Simulation summary

the gas-phase reaction Sn(NEtMe)4 → Sn(NHMe)(NEtMe)3 + C2H4 by PBE0-D3(BJ) -> magnitude of the transition state's imaginary frequency 1053 cm-1, C-H distance in the transition state (breaking bond) 1.707 Å, N-C distance in the transition state (breaking bond) 1.547 Å, N-H distance in the transition state (forming bond) 1.149 Å
gas-phase reaction AlMe2(OiPr) + NH3 → AlMe2(NH2) + iPrOH by PBE0-D3(BJ) -> magnitude of the transition state's imaginary frequency 918 cm-1, N-H distance in the transition state (breaking bond) 1.404 Å, Al-O distance in the transition state (breaking bond) 1.911 Å, O-H distance in the transition state (forming bond) 1.145 Å, Al-N distance in the transition state (forming bond) 1.922 Å
gas-phase reaction Si3H8 → Si2H6 + SiH2 by ωB97M-V -> magnitude of the transition state's imaginary frequency 291 cm-1, Si-H distance in the transition state (breaking bond) 1.648 Å, Si-Si distance in the transition state (breaking bond) 2.412 Å, Si-H distance in the transition state (forming bond) 1.718 Å
gas-phase reaction GeMe3(NiPr2) → GeHMe3 + iPrN=CMe2 by PBE0-D3(BJ) -> magnitude of the transition state's imaginary frequency 822 cm-1, C-H distance in the transition state (breaking bond) 1.423 Å, Ge-N distance in the transition state (breaking bond) 2.353 Å, Ge-H distance in the transition state (forming bond) 1.737 Å